Simulation summary

hydroxylated monoclinic HfO2 (-111) facet with 2.3 terminal OH and 2.3 μ-OH groups per nm², B atom (bonded to 3 C, and to O of the surface) of intact adsorbed BMe3, coverage 0.76 per nm²
functional: PBEsol ΔSCF on r²SCAN+rVV10 geometries
remark: not checked against measurements
core-level B 1s binding-energy shift (relative to B bonded to 3 C in gaseous BMe3): -2.40 eV

amorphous In-Ga-O with In:Ga = 3:1, In atom (bonded to 6 O; 3.91 Å from the defect) at an O vacancy holding two H (charge 0; as two H on metals; the missing O was bonded to 3 In and 1 Ga; nearest metals In at 2.1 Å, Ga at 2.2 Å, In at 2.3 Å, In at 2.4 Å and In at 3.3 Å)
functional: HSE06 on r²SCAN geometries
remark: such values missed their lab check, which had only other elements; a learned potential made the glass
quadrupole coupling constant C_Q of ¹¹⁵In: -170 MHz

gas-phase CO⁺ formation via e⁻ + Cr(CO)5(PF3) → Cr(CO)4(PF3) + CO⁺ + 2e⁻
functional: PBE0-D3(BJ)//ωB97X-D3(BJ)
remark: not checked against measurements
thermochemical threshold at 0 K: 15.93 eV

ligand redistribution YCl3(g) + AlI3(g) → YCl2I(g) + AlClI2(g)
functional: ωB97X-D3(BJ)
Y–I internuclear separation for the new bond in the first-listed product: 2.77 Å
Mayer bond order between the newly bonded Y and I atoms in the first product: 1.07
net atomic charge of Y in the first product by Hirshfeld partitioning: 0.80 e